DFT results

MoO2(acac)(ads) → MoO2(ads) + acac(ads) on Mo(111), acac: acetylacetonate
functional: rev-vdW-DF2
remark: this method missed its lab check; an earlier saddle may be higher; no saddle, and the path may rise further
peak energy of the proposed reaction pathway with respect to the adsorbed reactant: 0.55 eV

reaction Zn(C2H5)(hfac)* → Zn(hfac)* + C2H5* on Ru(0001), hfac: hexafluoroacetylacetonate
functional: optB88-vdW//rev-vdW-DF2
remark: the same calculation in rev-vdW-DF2 missed its lab check; no saddle, as the path falls straight to the products
peak energy of the proposed reaction pathway with respect to the adsorbed reactant: 0.33 eV
peak energy of the proposed reaction pathway with respect to the gaseous reactant: -2.66 eV

the reaction Al(C2H5)2(Cp)* → Al(C2H5)2* + (Cp)* on Al/Co-terminated CoAl(110)
functional: r²SCAN+rVV10//rev-vdW-DF2
remark: the same calculation in rev-vdW-DF2 missed its lab check; the program warned about an electronic state; no saddle was found on the path; the slab's lower magnetic state isn't used
peak energy of the proposed reaction pathway with respect to the adsorbed reactant: 0.73 eV
peak energy of the proposed reaction pathway with respect to the gaseous reactant: -2.88 eV

dissociation of adsorbed SiH3OC(CH3)(CHC(CH3)(O)) into acac* and SiH3* on Rh(111), acac: acetylacetonate
functional: r²SCAN+rVV10//rev-vdW-DF2
remark: the same calculation in rev-vdW-DF2 missed its lab check; a lower, chelated state may have been missed; the barrier may be far too high, as the path may not begin at the reactant's lowest pose; it probably has a faster way to split; no saddle was found on the path; the slab's lower magnetic state isn't used; a reactant or product has no intact minimum; further bonds break past the saddle
peak energy of the proposed reaction pathway with respect to the adsorbed reactant: 1.18 eV